According to r2SCAN+rVV10, Cs3Rb2InI6 (space group #12) has a zz component of the Rb electric-field-gradient tensor in its principal axis system of 1.07 ×10²¹ V/m², a quadrupole asymmetry parameter for rubidium of 0.06, a magnitude of the Rb quadrupole coupling constant of 3.44 MHz, a highest ν_NQR(Rb) of 1.72 MHz, a zz component of the In electric-field-gradient tensor in its principal axis system of 0.37 ×10²¹ V/m² and a quadrupole asymmetry parameter for indium of 0.36.